First-principles data

compound & symmetry & theory & magnetic moment [μB/atom] \\
\hline
Fe2Pd4Pt & Immm & r²SCAN & 0.00 \\
Cs13Nb2In6As10 & P-1 & r2SCAN+rVV10 & 0.03 \\
LiGdUF8 & I-4 & r2SCAN+U & 0.45 \\
Fe2Ni intermetallic & P-3m1, trigonal & r²SCAN & 2.13 \\
Ra2NiCl6 & Fm-3m & r2SCAN+U+rVV10 & 0.00 \\
Fe3O2F4 & Pm, monoclinic & r2SCAN+U & 0.11 \\
Sc2Ga intermetallic & P6_3/mmc, hexagonal & r²SCAN & 0.30 \\
RbNp(AsO4)2 & R-3, rhombohedral & r²SCAN & 0.17 \\
cesium rubidium rhodium oxide Cs3RbRh2O6 & C2/m, monoclinic & r2SCAN+rVV10 & 0.00 \\
Ba8Ag2Al intermetallic & Cm, monoclinic & r²SCAN & 0.05 \\
Ba4Re2O9(BO3) & Cm & r²SCAN & 0.00 \\
SrLaMgRuO6 & Pc, monoclinic & r²SCAN & 0.00 \\
Sc4C2S & Cmcm & r²SCAN & 0.00 \\
TaNb3(PO4)6 & R3 & r²SCAN & 0.06 \\
rubidium thallium cerium chloride RbTl2CeCl6 & P2_1/c, monoclinic & r2SCAN+U & 0.10 \\
Ti5SnSi2 & I4/mcm & r²SCAN & 0.00 \\
LaCe2Pd4Ge2Si2 & Immm, orthorhombic & r²SCAN & 0.00 \\
K2RhOs3O12 & R-3m & r²SCAN & 0.00 \\
SrMnGe2S6 & C2/c, monoclinic & r2SCAN+rVV10 & 0.00 \\
yttrium manganese indium telluride YMnInTe3 & P2_1/m, monoclinic & r2SCAN+rVV10 & 0.00 \\
ScNb2Fe9 & R-3m & r²SCAN & 1.51 \\
Fe(SeO4)F & P-1, triclinic & r2SCAN+U & 0.00 \\
lithium protactinium zirconium sulfide Li2PaZrS4 & P2/m, monoclinic & r²SCAN & 0.00 \\
titanium vanadium telluride Ti3VTe6 & R-3, rhombohedral & r2SCAN+rVV10 & 0.49 \\
Sc6MgAl2 & P42/mnm & r²SCAN & 0.29 \\
V3O5F & P21 & r2SCAN+U & 0.44 \\
Cs2TlVI6 & C2/m & r2SCAN+U+rVV10 & 0.00 \\
Zr3Co8Ni intermetallic & R3m, rhombohedral & r²SCAN & 0.85 \\
Ca2RhIr3 intermetallic & R-3m, rhombohedral & r²SCAN & 0.00 \\
silver copper cobalt oxide Ag2CuCoO4 & P2/m, monoclinic & r2SCAN+U & 0.00 \\
eta-carbide-type Ti4Ni2O & - & r²SCAN & 0.44 \\
Fe9Rh7 intermetallic & Pm-3m, cubic & r²SCAN & 2.25 \\